[r2SCAN + dilute-defect thermodynamics] Ru2Si (ruthenium silicide) (Pnma, #62), Si excess of 0.2 at.% (remark: this method missed its lab check on diffusion in compounds; a lower path may exist): Q_eff ∥ a (300 °C, Ru antisite-vacancy pair, formation + migration) = 8.70 eV, Q_eff ∥ a (300 °C, Si antisite-vacancy pair, formation + migration) = 2.32 eV, effective activation energy for divacancy-mediated diffusion along the a axis at 300 °C (formation + migration) = 5.96 eV, Q_eff (E_f + Em) for diffusion via Ru interstitials, ∥ a, 300 °C = 5.13 eV, Q_eff (E_f + Em) for diffusion via Si interstitials, ∥ a, 300 °C = 3.28 eV